[DFT-r2SCAN] Na3S8TeY3 (R-3m): E_hull = 17 meV per atom, cohesive energy (E_coh) = 4.47 eV atom⁻¹, density ρ = 3.31 g/cc, DFT+SOC formation energy = -1.696 eV atom⁻¹
[DFT-r2SCAN] F5GaPb (C2/c): conduction-band effective mass at 9° from [101] = 0.66 m_e, electron effective mass along the b axis = 0.68 m_e, conduction-band effective mass at 15° from [10−1] = 0.78 m_e
[r2SCAN+rVV10 shifted to the HSE06 gap] K2RhBr5 (Cmcm): long-wavelength refractive index = 2.09, high-frequency dielectric constant ε_∞ = 4.37, refractive index at 589 nm = 2.48, zero-frequency electronic birefringence Δn(0) = 0.303, refractive-index anisotropy at 589 nm = 0.876, direct-transition absorption onset at α = 1 × 10⁴ cm⁻¹ = 2.23 eV
[DFT-HSE06] CeMnCl6 (C2/m): maximum absolute local magnetic moment on Mn (atomic-sphere integration) = 4.47 μB
[DFT-r2SCAN] CuIn4Pt (P4/mmm): colour parameter L* = 82, colour parameter a* = 4, colour coordinate b* = -7, colour coordinate C* (CIELAB) = 8
[DFT-r2SCAN] Sc4GeC2Bi (P-6m2): ΔE_f = -0.77 eV atom⁻¹
[DFT-r2SCAN] C2ScW (R-3m): Sc 3d contribution to N(E_F) in states per eV per Sc atom = 0.23, W 5d contribution to N(E_F) in states per eV per W atom = 0.86, C 2p contribution to N(E_F) in states per eV per C atom = 0.22
[r2SCAN+rVV10] Ga3InTe4 (P63mc): closest Ga–Ga contact distance = 2.43 Å, minimum In–Ga interatomic distance = 2.60 Å, minimum Ga–Te interatomic distance = 2.68 Å, minimum In–Te interatomic distance = 2.80 Å
[r2SCAN+rVV10] Bi2CaLa2 (P4/mbm): density of states at the Fermi energy = 0.29 per eV per atom
[DFT-r2SCAN] CoPdSnTi (I-4m2), 119Sn Mössbauer spectrum: Sn isomer shift δ (vs. CaSnO3 or SnO2) = 1.28 mm/s, Sn Mössbauer ΔE_Q = -0.78 mm/s, V_zz at the Sn nucleus = 9.41 ×10²¹ V/m², electric field gradient asymmetry η at the tin nucleus = 0.00
[DFT-r2SCAN] AlP2Ta5 (I4/mcm): Ta 5d contribution to N(E_F) in states per eV per Ta atom = 0.59, Al 3p contribution to N(E_F) in states per eV per Al atom = 0.078, P 3p contribution to N(E_F) in states per eV per P atom = 0.11
[DFT-r2SCAN] B2Nb2Ru5Y (Cmmm): Y 4d contribution to N(E_F) in states per eV per Y atom = 0.19, Nb 4d contribution to N(E_F) in states per eV per Nb atom = 0.50, Ru 4d contribution to N(E_F) in states per eV per Ru atom = 0.32, B 2p contribution to N(E_F) in states per eV per B atom = 0.13